Calculations on a dilute Pt impurity in inverse Heusler Fe2CoGa with r²SCAN yield an E_sol(Pt) of -1.28 eV, a heat of solution of platinum at its solubility limit of 0.32 eV and a relaxation volume of the Pt solute of 5.6 Å3.